Simulation summary

When Y2Ge (R-3) is calculated with r2SCAN, the ρ_calc is 5.30 g/cm3, the E_hull (compound itself excluded from the hull) is 18 meV per atom, the E_coh per atom is 4.85 eV per atom and the density of states at the Fermi level is 0.44 per eV per atom. When Ru2IrO5 (Pmn21) is calculated with r2SCAN, the ρ_calc is 8.97 g/cm3, the E_hull (compound itself excluded from the hull) is 134 meV per atom, the E_coh per atom is 5.18 eV per atom and the density of states at the Fermi level is 0.52 per eV per atom. When RaBa4SrIn4NOF25 (Pm) is calculated with r2SCAN, the ρ_calc is 5.65 g/cm3 and the E_coh per atom is 4.65 eV per atom. We ran r2SCAN+rVV10 on Rb3S2F (P4/mmm) and found that its ρ_calc is 3.24 g/cm3, its E_hull (compound itself excluded from the hull) is 46 meV per atom and its E_coh per atom is 3.25 eV per atom. When LaCo4Ge6 (I-42m) is calculated with r2SCAN, the ρ_calc is 7.86 g/cm3, the E_hull (compound itself excluded from the hull) is 56 meV per atom, the E_coh per atom is 4.45 eV per atom and the density of states at the Fermi level is 0.44 per eV per atom. When GaSiAsO5 (P1) is calculated with r2SCAN+rVV10, the ρ_calc is 4.08 g/cm3, the E_hull (compound itself excluded from the hull) is 27 meV per atom and the E_coh per atom is 5.34 eV per atom. We ran r2SCAN on Heusler Co2FeGa and found that its ρ_calc is 8.86 g/cm3, its E_hull (compound itself excluded from the hull) is -14 meV per atom, its E_coh per atom is 4.49 eV per atom and its density of states at the Fermi level is 0.34 per eV per atom. We ran r2SCAN on ScRuMoO6 (Pmmn) and found that its ρ_calc is 5.58 g/cm3, its E_hull (compound itself excluded from the hull) is 55 meV per atom, its E_coh per atom is 5.95 eV per atom and its density of states at the Fermi level is 0.11 per eV per atom. When GdTa3O9 (P21/m) is calculated with r2SCAN, the ρ_calc is 8.58 g/cm3, the E_hull (compound itself excluded from the hull) is -1 meV per atom and the E_coh per atom is 7.41 eV per atom. When AlGeSe (P-3m1) is calculated with r2SCAN+rVV10, the ρ_calc is 4.09 g/cm3, the E_hull (compound itself excluded from the hull) is 11 meV per atom and the E_coh per atom is 4.08 eV per atom. When Co2Zr2TaN5 (Cm) is calculated with r2SCAN, the ρ_calc is 8.28 g/cm3 and the E_coh per atom is 6.37 eV per atom. When CrSn2O6 (Pca21) is calculated with r2SCAN+U+rVV10, the ρ_calc is 6.52 g/cm3, the E_hull (compound itself excluded from the hull) is 44 meV per atom and the density of states at the Fermi level is 0.07 per eV per atom.